According to r²SCANh, epsilon-indium sulphide (-0.75% [0001] uniaxial strain) has a theoretical band gap of 1.66 eV. Measurements on unstrained In2S3 (β, I41/amd) find a band gap of 2.1 eV (indirect). According to PET-OMat-S (machine-learned potential), Rb₂MnFeC₆N₆ [#225] (+1% [111] uniaxial strain) has a cell volume per atom of 15.6 Å3/atom. According to DFT-LDA, Tl2SeCl4Br2 [I4/mmm] (-3% biaxial strain in the (001) plane) has a conduction-band effective mass of 0.55 m_e. At the PBE0@PBE level, SrSnHf₂O₆ [#123] shows a theoretical smallest direct gap of 4.875 eV. At the DFT (PBEsol) level, MgZnSe2 [P3m1] (+3% uniaxial strain along [0001]) shows a harmonic average of the effective mass of holes over crystal directions of 0.356 m_e, a strain energy Es of 5.172 meV per atom and a uniaxial stress σ (positive in tension) of 2.375 GPa. According to AM05, LiGaC₄N₄ [#215] (remark: doubtful) has a harmonic average of the effective mass of holes over crystal directions of 3.465 m_e. At the TM level, BaAuLiGe₂ [#119] shows a mean density of states in a window of roughly ±0.2 eV centred on EF of 0.409 states/eV per atom. At the r²SCAN+rVV10 level, Ti2VMoTe8 [Pmm2] shows a ΔHf of -0.51 eV/atom. At the r2SCAN meta-GGA level, Cd₂Zn₄SeTe₅ [#156] shows a VRH shear modulus G of 20.27 GPa, an aggregate Young's modulus Y (VRH) of 53.19 GPa, a second-order elastic constant C11 of 76.62 GPa, a second-order elastic constant C12 of 31.96 GPa and a second-order elastic constant C13 of 29.19 GPa. At the r2SCAN meta-GGA level, TaCoP [#62] shows a mass per unit volume of 12.01 g/cc, an average nearest-neighbor distance of 2.338 Å, a lattice parameter along the a axis of 6.082 Å, a unit cell dimension b of 3.568 Å, a lattice parameter c of 6.903 Å and a mean distance between the cobalt site and the 12 closest atoms of 2.593 Å. According to PET-OMat-S (machine-learned potential), Nb₃Zr₃VBi₂ [#189] has a cell volume per atom of 21.2 Å3/atom. At the DFT (PBEsol) level, Ga₅AlSb₃As₃ [#156] shows a second-order elastic constant C44 of 29.75 GPa, a Poisson's ratio (Hill) of 0.263, a hardness (Vickers, empirical estimate) of 4.937 GPa, a vL (polycrystal) of 4.430 km s⁻¹, a speed of sound (shear waves, polycrystal) of 2.512 km s⁻¹ and an elastic Debye temperature θD of 281.5 K. According to MACE-MPA-0+D3(BJ) (machine-learned potential), SrPtO₃ [#63] has a K0 of 144 GPa. According to DFT (PBEsol), Ti7Mn2 [C2/m] (-0.8% biaxial strain in the (001) plane) has a cell volume per atom of 14.7 Å3/atom. At the SevenNet-l3i5 (machine-learned potential) level, TiMoGe₄ [#22] shows a ΔHf of -0.31 eV/atom. According to r²SCAN+D3(BJ), CS₁₄ [#166] (under 1.5 GPa) (remark: without LO-TO splitting) has a highest Γ-point phonon frequency of 1551 cm⁻¹.